{"compound": "bare Ir(111)", "system": "ordered monolayer of the carboxylic acid C7HF5O2 (R-COOH → RCOO* + ½ H2, R = pentafluorophenyl), 2.62 molecules per nm², 1 per cell", "method": "rev-vdW-DF2", "remark": "this kind of calculation missed its lab check; such changes were mostly too negative", "change in work function on coating [eV]": -0.47}
{"compound": "w-AlN", "system": "nearest-neighbor Ti_Al–H_i pair, charge +1, spin 1/2, about Cs symmetry, nucleus: Al with 4 N at 1.89 to 1.90 Å, 3.2 Å from the atom with the most spin, mean of 2 alike", "method": "HSE06", "remark": "this charge is never the stable one; the isotropic part lacks core polarization", "isotropic ²⁷Al hyperfine coupling a [MHz]": 3.54, "axial ²⁷Al hyperfine coupling b (A∥ = a + 2b) [MHz]": 0.66}
{"compound": "otherwise bare AlSb(110)", "system": "reaction AsH3(g) + CH3* → AsH2* + CH4(g) (exchange with a surface group; the molecule's H atom bonds to the surface group's C atom, and the rest of the molecule stays on the surface) at a surface Al atom, H on an adjacent Sb, 1.61 nm² surface cell", "method": "r2SCAN+rVV10", "zero-point correction to the activation barrier (from the adsorbed state) [eV]": -0.06, "zero-point correction to the transition-state energy (relative to the separated reactants) [eV]": 0.00, "zero-point correction to the adsorption energy before reaction [eV]": 0.06, "zero-point correction to the reaction energy (from the separated reactants to the separated products) [eV]": 0.08}
{"compound": "polar orthorhombic (Pca21) ZrO2 with Mg on 6.25% of the cation sites and Nb on 12.5% of the cation sites", "system": "zero stress, one Zr26Nb4Mg2O64 SQS supercell, coherent switching, oxygen moving across the cation planes, Pbcm pathway", "method": "r2SCAN", "remark": "not checked against measurements", "switching barrier [meV per formula unit]": 140.8, "energy of the reversed state relative to the start, with the dopants left in place [meV per formula unit]": 4.8, "spontaneous polarization (half the charge switched along c) [μC/cm²]": 71.3}
{"compound": "amorphous In-Zn-O with In:Zn = 2:1", "system": "O atom (neighbours In at 2.04 Å (which has 5 O), In at 2.10 Å (5 O), In at 2.10 Å (5 O); 3.03 Å from the defect) at an O vacancy (charge +2; the missing O was bonded to 4 In and 1 Zn; nearest metals Zn at 2.3 Å, In at 2.4 Å, In at 2.4 Å, In at 2.5 Å and In at 2.8 Å), broadened by 1 eV, energy scale aligned to the experimental peak of ZnO", "method": "r2SCAN with half a core hole", "remark": "such values missed their lab check; a learned potential made the glass; includes a lasting rearrangement of the glass", "onset of the O K-edge absorption (where the cross-section reaches 0.25 Mb) [eV]": 530.86, "centroid of the O K-edge absorption (over 528 to 548 eV) [eV]": 538.58, "peak energy of the O K-edge absorption (1st of 3 peaks) [eV]": 532.9, "peak energy of the O K-edge absorption (2nd of 3 peaks) [eV]": 537.3, "peak energy of the O K-edge absorption (3rd of 3 peaks) [eV]": 541.0}
{"compound": "SiH3Cl adsorbed on Si-terminated TaSi2(10-12) precovered with 7.9 CH3O per nm²", "system": "1.53 nm² cell", "method": "r2SCAN+rVV10//rev-vdW-DF2", "remark": "the same calculation in rev-vdW-DF2 missed its lab check on clean surfaces; the surface itself rearranges; an adsorbed state may be short-lived; it may split as it lands; the layer has a lower arrangement that the search missed; the search may have missed a lower arrangement of the layer; may include a further rebuilding of the surface", "adsorption energy (negative if bound) [eV]": -0.80, "change in adsorption energy from the clean surface (positive if weaker) [eV]": 0.23}
{"compound": "a single Ir adatom at a close-packed step of Ni(100)", "method": "transition-state theory on r2SCAN+rVV10 with RPBE's prefactor", "remark": "this method missed its lab check on barriers; the adatom is metastable, as it's lower once it enters or rearranges the surface", "rate per path of descending the step by a hop (25 °C) [s⁻¹]": 2.1e-18, "rate per path of descending the step by a hop (100 °C) [s⁻¹]": 2.4e-12, "rate per path of descending the step by a hop (250 °C) [s⁻¹]": 1.8e-05, "rate per path of descending the step by a hop (400 °C) [s⁻¹]": 0.12}
{"compound": "vapor-phase conversion of Ti(CH3)Cl3 to Ti(CH3N(CH3)NH)Cl3 by protonolysis with (CH3)2NNH2 (byproduct CH4)", "method": "ωB97X-D3(BJ)", "reaction entropy at 298 K and 1 bar [J/(mol K)]": -40.5, "zero-point contribution to the reaction enthalpy [kJ/mol]": -1.3}